Calculated properties

Compound & Symmetry & Functional & Real part of the dielectric constant at a wavelength of 633 nm & Imaginary part of the dielectric function at 633 nm \\
\hline
ZrCuGa & P63/mmc & DFT-r2SCAN & 0.37 & 14 \\